First-principles data

Compound  Space group  Method  Result
cubic Laves phase NaPt₂  -  r2SCAN+SOC  ΔHf -0.40 eV atom⁻¹
ScTiZr₆Cu₄  No. 107  HSE06  ΔHf -0.11 eV atom⁻¹
CuAu₂BiSe₄  No. 121  r2SCAN  ΔHf -0.06 eV atom⁻¹
CuAsS  P-3m1  r2SCAN  D(E) averaged from about 0.2 eV below to about 0.2 eV above EF 0.269 states/eV per atom